formula  space group  case  theory  remark  result
Co₂TaTi  P4/mmm, #123  (1 1 0) face, 8.0 Å film  HSE06  -  average DOS within approximately ±0.2 eV of the Fermi level 0.484 states/eV per atom
Co₃IrSi₂  Pmc2₁, #26  -  PBEsol+DMFT  -  largest long-lived d-shell local moment in the paramagnetic state 0.348 μB; largest instantaneous d-electron local moment 1.420 μB; ratio of the quasiparticle effective mass to the band mass 1.510
Al₃Cu₄  R3m, #160  (112̄0) face, 6.8 Å film  PBEsol+D3(BJ)  doubtful: it includes the strain energy of another functional's geometry  surface energy 2.02 J m-2
Mg3CdZn4S8  Cm  -  r2SCAN  -  cell length a 26.52 angstrom; unit cell dimension b 3.919 angstrom; c lattice constant 6.820 angstrom
Zn₅PtLa₆  C2/m, #12  neutral Pt-on-Zn antisite (next to 8 La), 36-atom cell, from the pure elements  SOGGA11  doubtful: it includes the strain energy of another functional's geometry  formation energy -1.77 eV
AgBa₂SbO₆  I4/m, #87  -  r2SCAN+D4  -  CBM effective mass 2.28 mₑ
SrRuSi2  P21/m  -  PET-OMAD-S (machine-learned potential)  -  arithmetic mean of the Voigt and Reuss shear moduli 55.93 GPa; E_VRH 142.0 GPa; Hill-averaged Poisson ratio 0.269; polycrystalline longitudinal elastic wave velocity vl 5.729 km/s; shear sound speed (polycrystalline) 3.220 km/s; elastic Debye temperature θD 400.9 K
CuNiCo₂  R3m, #160  (112̄0) face, 7.4 Å film  HSE12s  -  calculated energy band gap 0.00 eV
Cu₂AuPd₂  C2/m, #12  (0 0 1) face, 12.9 Å film  PBEsol  -  WF 4.73 eV
Sn₂InMg₉  P4/mmm, #123  In-site Pb, 1 in 4  r2SCAN  -  cell length a 4.447 angstrom; c lattice constant 13.49 angstrom; average distance from the impurity site to the 12 nearest atoms 3.182 angstrom; per-atom volume change ΔV/V0 0.342 %
Y₅AsSb₄  I4/mmm, #139  -  SevenNet-0 (machine-learned potential)  -  formation energy per atom -1.23 eV per atom
Nb2GaC MAX phase  P63/mmc  O substituting for C, 1 in 8  r2SCAN  -  average DOS within approximately ±0.4 eV of the Fermi level 0.419 states/eV per atom